compound  symmetry  system  method  result
Co2RbAs2  I4/mmm, tetragonal  -  r²SCAN  volume 20.2 Å³/atom
ReYB2  Pnma, orthorhombic  wavelength: 633, thickness: 10  r²SCAN  share of sunlight that a flat surface absorbs 45 %; share of daylight that a film 10 nm thick passes 25 %; width of the hyperbolic range of photon energy 0.00 eV